* clean (-111) face of ZrO2 in the monoclinic phase, surface Zr atom (bonded to 6 O, and to N of the adsorbate; 0.9 Å below the adsorbate-free surface's top heavy atom; one of 2 alike) beside intact adsorbed Ti(NMe2)4, coverage = 0.75/nm2: PBEsol ΔSCF on r2SCAN+rVV10 geometries (remark: its lab check passed, but had no case like this; its calibration, in a metal, may not carry over; less sure for a transition metal in a compound) core-level Zr 3d5/2 binding energy (from the vacuum level of the adsorbate-free surface, calibrated to one measured line) 186.11 eV